{"formula": "Ti3PtN", "sg": "I4/mcm, No. 140", "xc": "r2SCAN+rVV10", "volumetric mass density [g/cc]": 8.67, "ΔE vs. competing phases [meV atom⁻¹]": -45, "energy of cohesion [eV per atom]": 6.52, "DOS(EF) [per eV per atom]": 0.48}